{"formula": "BaMnP", "sg": "P4/nmm", "xc": "r2SCAN+rVV10", "shear modulus of elasticity [GPa]": 20.2, "modulus of elasticity in tension [GPa]": 50.4, "Poisson ratio": 0.25, "D_calc [g/cm^3]": 4.51, "incompressibility K [GPa]": 31.9, "AU": 1.7}
{"formula": "Co-Rh-Ir compound Co2Rh9Ir", "sg": "P4/mmm, no. 123", "xc": "r2SCAN", "Co-projected spin moment magnitude from a calculation with spin-orbit coupling [μ_B]": 2.23}
{"formula": "KTlZn2Cl8 (potassium thallium zinc chloride)", "sg": "C2/m, no. 12", "xc": "r2SCAN+rVV10", "density of states effective mass for electrons [m_e]": 1.3, "effective density of states at the conduction band edge at 300 K [cm^-3]": 3.8e+19, "CB1–CB2 separation [eV]": 3.32, "mh* [m_e]": 7.2, "density of states effective mass of holes [m_e]": 6.3, "NV (300 K) [cm^-3]": 3.9e+20}
{"formula": "KNaYF5 (potassium sodium yttrium fluoride)", "sg": "C2/c, no. 15", "xc": "r2SCAN", "hole effective mass along [010] [m_e]": 15, "hole effective mass at 4° from the a* axis [m_e]": 21}
{"formula": "Co-Ir compound Co5Ir", "sg": "C2/m, no. 12", "xc": "r2SCAN", "Fermi-level density of states g(EF) in the presence of SOC [per eV per atom]": 0.73, "spin-orbit-corrected cohesive energy E_coh [eV/atom]": 4.91}
{"formula": "LiSr2InGe2 (lithium strontium indium germanide)", "sg": "Pnma, no. 62", "xc": "r2SCAN", "Im ε_inter at ħω = 0.5 eV": 2.4, "Im ε_inter at ħω = 0.75 eV": 3.8, "Im ε_inter at ħω = 1 eV": 5.3, "Im ε_inter at ħω = 1.25 eV": 9.8, "Im ε_inter at ħω = 1.5 eV": 15, "Im ε_inter at ħω = 2 eV": 25}
{"formula": "Rb3PbMn2Br9 (rubidium lead manganese bromide)", "sg": "P-3m1, no. 164", "xc": "r2SCAN+U+rVV10", "magnetic moment per atom [Bohr magnetons per atom]": 0.0}
{"formula": "PtS2 (platinum disulfide)", "sg": "P21/c, no. 14", "xc": "r2SCAN+rVV10", "electron effective mass along a direction 15° from [001] [m_e]": 0.52, "electron effective mass along b [m_e]": 0.58, "electron effective mass at 15° from the normal to the bc plane [m_e]": 1.3}